DFT results

| Crystal | System | Theory | Remark | Result |
|---|---|---|---|---|
| a free-standing (-111) film of 5 cation layers cut from monoclinic (P21/c) HfO2 | at +1.5% biaxial strain, bare | one-shot HSE06 on r2SCAN+rVV10 orbitals and geometries | this method missed its lab check; the k-mesh can miss a band edge | ionisation potential from the bulk valence band maximum averaged over the two faces 7.90 eV |
| free-standing Hf0.5Zr0.5O2 slab (parent phase: polar orthorhombic Pca21, orientation: (111), cation layers: 5) | c-axis polarization, plane-by-plane Hf/Zr alternation, 1 extra F⁻ on the + surface and as many F in place of O on the − surface per 45 Å² cell | r2SCAN+rVV10 | the same calculation in HSE06 missed its lab check; the k-mesh can miss a band edge | IE from the bulk valence band edge (P⁺ face) 7.68 eV; ionisation energy from the bulk band edge (polarisation's negative face) 7.18 eV |
| free-standing ZrO2 slab (parent phase: polar orthorhombic Pca21, orientation: (001), cation layers: 12) | polar axis along c, 2 H2O adsorbed on each surface and 1 H⁺ transferred from the positive to the negative surface per 27 Å² cell | one-shot HSE06 on r2SCAN+rVV10 orbitals and geometries | this method missed its lab check; sensitive to the arrangement of H; the k-mesh can miss a band edge | IE from the bulk valence band edge (P⁺ face) 6.98 eV; ionisation energy from the bulk band edge (polarisation's negative face) 6.04 eV |